{"compound": "polar orthorhombic HfO2", "space_group": "Pca2_1", "system": "fluorine–nitrogen defect pair (F_O–N_O), charge-state-specific ground-state geometry", "method": "DD-r2SCAN", "remark": "its two charges lie on unlike sites or axes; not checked against measurements", "transition level above valence band (0/-2) [eV]": 6.18, "pressure coefficient of the transition level's height above the valence band (0/-2) [meV/GPa]": 18, "pressure coefficient of the transition level's depth below the conduction band (0/-2) [meV/GPa]": -6}
{"compound": "Ga_S defect in a free-standing 2H-MoS2 monolayer", "method": "r2SCAN+rVV10 with spin–orbit coupling", "remark": "such values missed their lab check", "transition level above valence band (+1/0) [eV]": 0.43, "transition level below conduction band (+1/0) [eV]": 1.30, "transition level relative to the vacuum level (+1/0) [eV]": -5.70, "transition level above valence band (0/-1) [eV]": 1.39, "transition level below conduction band (0/-1) [eV]": 0.34, "transition level relative to the vacuum level (0/-1) [eV]": -4.73}
{"compound": "O_Se adjacent to V_Se in the same Se plane, free-standing 2H-WSe2 single layer", "method": "dielectric-dependent range-separated hybrid r2SCAN", "remark": "such values missed their lab check", "transition level above valence band (0/-1) [eV]": 1.91, "transition level below conduction band (0/-1) [eV]": 0.67, "transition level relative to the vacuum level (0/-1) [eV]": -3.86}
{"compound": "c-Si", "system": "zinc interstitial (Zn_i), charge-state-specific ground-state geometry", "method": "HSE06 hybrid DFT", "transition level above valence band (+1/0) [eV]": 0.71, "pressure coefficient of the transition level's height above the valence band (+1/0) [meV/GPa]": -4, "pressure coefficient of the transition level's depth below the conduction band (+1/0) [meV/GPa]": -14}
{"compound": "α-quartz SiO2", "space_group": "P3_221", "system": "hydrogen interstitial (H_i), total magnetic moment 1 μB for q = 0 and 0 μB for q = -1", "method": "HSE06 hybrid DFT", "remark": "one charge is never the lowest (negative U)", "transition level above valence band (0/-1) [eV]": 4.68, "transition level below conduction band (0/-1) [eV]": 3.14}
{"compound": "HfZrO4", "space_group": "P2_1", "system": "boron-for-oxygen substitution (B_O), ordered alloy, substitution at a 2a site surrounded by 2 zirconium, 1 hafnium and 1 oxygen atoms, on average 2.21 Å away", "method": "r2SCAN with HSE06 band edges", "remark": "a charge may not be stable; the host's gap may be too narrow", "transition level above valence band (+3/+2) [eV]": 3.62, "transition level below conduction band (+3/+2) [eV]": 2.09, "transition level above valence band (+2/+1) [eV]": 3.73, "transition level below conduction band (+2/+1) [eV]": 1.98, "transition level above valence band (+1/0) [eV]": 3.95, "transition level below conduction band (+1/0) [eV]": 1.76}
{"compound": "vacancy of S beside a vacancy of S across the layer in free-standing monolayer 2H-WS2", "method": "dielectric-dependent range-separated hybrid r2SCAN", "remark": "such values missed their lab check", "transition level above valence band (0/-1) [eV]": 2.20, "transition level below conduction band (0/-1) [eV]": 0.73, "transition level relative to the vacuum level (0/-1) [eV]": -4.23}
{"compound": "alpha-Al2O3", "space_group": "R-3c", "system": "Bi on Al's site", "method": "r2SCAN with HSE06 band edges", "remark": "spin-orbit coupling matters here, and is left out; the host's gap may be too narrow", "transition level above valence band (-1/-2) [eV]": 7.50, "transition level below conduction band (-1/-2) [eV]": 0.61}
{"compound": "3C-SiC", "system": "phosphorus interstitial (P_i)", "method": "HSE06 hybrid DFT", "remark": "a lower state may be missing; this method missed its lab check", "transition level above valence band (+1/0) [eV]": 1.84, "transition level below conduction band (+1/0) [eV]": 0.39}
{"compound": "substitutional N at the O site in amorphous InGaZnO4", "system": "O site, original bond lengths 1.97 Å (Zn) and 2.06, 2.20, 2.21 Å (In)", "method": "HSE06 hybrid DFT", "remark": "a learned potential made the glass; not checked against measurements, and a related check on crystals missed; one site in one model", "transition level above valence band (+1/-1) [eV]": 0.96}
{"compound": "α-Si3N4", "system": "iridium-for-silicon substitution (Ir_Si), 6c Wyckoff site, 4 N neighbors, mean distance 1.74 Å", "method": "r2SCAN with HSE06 band edges", "remark": "not converged with the cell's size; spin-orbit coupling matters here, and is left out; less sure for a partly filled d or f shell; a charge may not be stable; the carriers may be the host's own; the host's gap may be too narrow", "transition level above valence band (+2/+1) [eV]": 0.06, "transition level below conduction band (+2/+1) [eV]": 6.07}
{"compound": "C_Se defect in a free-standing 2H-MoSe2 monolayer", "method": "HSE06 hybrid DFT", "remark": "the defect holds the carrier little better than the perfect sheet does; such values missed their lab check", "transition level above valence band (-1/-2) [eV]": 2.39, "transition level below conduction band (-1/-2) [eV]": -0.41, "transition level relative to the vacuum level (-1/-2) [eV]": -3.33}